According to r2SCAN+rVV10, the reaction P-O + CH3OH → P-OCH3 + H-O of one molecule with one P-O bond in borophosphosilicate glass with three B and two P to 14 Si (modelled as Si28B6P4O75) (at one 1.58 Å bond picked for a low transition state, with the attacked P bonded to 4 O, and the leaving O to 1 P and 1 Si at an angle of 137° to the bond, in the product) (remark: the glass is a bond-switching model) has a net charge on the attacked P by Bader partitioning of 3.77 e, a net Bader charge on the departing O of -1.49 e, an AIM charge on the oxygen atom from the reactant molecule of -1.37 e and a Bader charge q(H) of the transferred atom of 0.68 e.

According to r2SCAN+rVV10, the reaction P-O + CH3OH → P-OCH3 + H-O of one molecule with one P-O bond in phosphosilicate glass (PSG) with P:Si = 1:8 (Si32P4O74 model) (bond length 1.59 Å, one bond selected for a low transition-state energy, attacked P (CN: 4 O), leaving O (CN: 1 P, 1 Si) at 136° to the P–O bond, molecule beside the bond, not yet reacted) (remark: the glass is a bond-switching model) has a net charge on the attacked P by Bader partitioning of 3.76 e, a net Bader charge on the departing O of -1.60 e, an AIM charge on the oxygen atom from the reactant molecule of -1.16 e and a Bader charge q(H) of the transferred atom of 0.60 e.